* SrMgPd [#62], (100) facet, 11.3 Å film: mBEEF (remark: doubtful: it includes the strain energy of another functional's geometry) surface energy 0.81 J/m2
* CaF2 [Fm-3m], (311) surface, 6.5 Å film: PET-OMat-S+D3(BJ) (machine-learned potential) surface energy 1.04 J/m2 [measured: CaF2 (Fm-3m): surface energy = 0.45 J/m² (298 K)]
* ZnS [#156], iridium incorporated on the zinc sublattice (Ir_Zn) (site 5 of 8), 1 in 24: ωB97X (remark: doubtful: the moment doesn't fit the electron count, so bands are partly filled on this k-mesh) computed largest E_g near the Fermi energy 0.424 eV, computed occupied-unoccupied gap 0.000 eV, total magnetization of the cell 2 μ_B, maximum atom-resolved spin moment 1.468 μ_B [measured: undoped ZnS (phase not stated): band gap = 3.54 eV (300 K, direct)]
* Sr₈Mg [#139]: PET-MAD-S 1.6 (machine-learned potential) V/N 52.0 A^3/atom
* ordered Hg₀.₅Zn₀.₅Se [#8], (010) facet, 6.2 Å film: DFT-HSE06 electron affinity 4.03 eV
* Zn₃CuO₄ [#221]: RPA@r²SCAN (remark: doubtful: it includes the strain energy of another functional's geometry) ΔH_mix relative to ZnO (Fm3̄m) and CuO (Fm3̄m) 13.04 meV/atom
* Ni₂Pt₂AlSi₇ [#42]: DFT (LDA) (remark: doubtful: it includes the strain energy of another functional's geometry) ΔH_mix relative to NiPtAl₄ (P4/mmm) and NiPtSi₄ (P4/mmm) -50.43 meV/atom
* RhPt₃ [#139], (100) facet, 5.8 Å film: WC (remark: doubtful: it includes the strain energy of another functional's geometry) surface energy 2.50 J/m2